{"formula": "Y2ScAlO6", "sg": "P-6m2", "case": "+1% biaxial strain in the (0001) plane", "xc": "LDA", "volume [Å³/atom]": 12.3}
{"formula": "tetragonal SiSe2", "sg": "I-42d", "xc": "PBEsol", "CBM effective mass [m0]": 0.51}
{"formula": "tetragonal CdAl2O4", "sg": "I-4", "case": "under 4 GPa pressure", "xc": "PBE0@PBE", "calculated Eg^dir [eV]": 5.692}
{"formula": "tetragonal MnFe2Co9", "sg": "P4/mmm", "xc": "LDA (VWN)", "density of electronic states g(E) within roughly 0.4 eV on either side of the Fermi level [states/eV per atom]": 1.514, "spin polarization ratio near the Fermi energy [%]": -16.43, "highest spin moment of any atom [Bohr magnetons]": 2.512}
{"formula": "orthorhombic ordered W0.5Mo0.5O2", "sg": "Pnc2", "xc": "RPBE", "density of electronic states g(E) within roughly 0.4 eV on either side of the Fermi level [states/eV per atom]": 0.350}
{"formula": "hexagonal Y2CrMnO6", "sg": "P-6m2", "case": "under biaxial strain of -2.4% in the (10-10) plane", "xc": "PBE", "total magnetic moment per atom [μB/atom]": 0.70}
{"formula": "Ag2SnSi", "sg": "Pmn21", "xc": "rev-vdW-DF2", "density of electronic states g(E) within roughly 0.2 eV on either side of the Fermi level [states/eV per atom]": 0.391}
{"formula": "tetragonal Ba2TiSnO6", "sg": "P4/mmm", "xc": "rigid-ion Morse (force field)", "volume [Å³/atom]": 13.4}